| Compound | Case | Method | Remark | Intensity-weighted harmonic frequency ΣI_iω_i/ΣI_i [cm^-1] | Harmonic wavenumber after deuteration (H → D) [cm^-1] |
|---|---|---|---|---|---|
| a-SiO2 terminated by OH at an areal density of 4.1 nm⁻² | band of the antisymmetric deformation of CH3 bonded to Si (4 modes per cell) at the reacting site after the step O-H* + O-SiMe2(NMe2)* → (O)2SiMe2* + HNMe2 (earlier: SiMe2(NMe2)2 binds at O-H and loses NMe2 as HNMe2), 1.5 nm² surface cell | r2SCAN+rVV10 | such values missed their lab check in r2SCAN+rVV10; one small patch, and a learned potential made the glass; the product may have lower forms | 1446 | 1042 |
| otherwise H-covered Si(110) | band of the bend of SiH bonded to Ge and two Si (2 modes per cell) at the reacting site before the step Cl* + H* → HCl(g) (at two bonded surface atoms (Si-Cl and Ge-H)), 1.3 nm² cell | r2SCAN+rVV10 | - | 628 | 473 |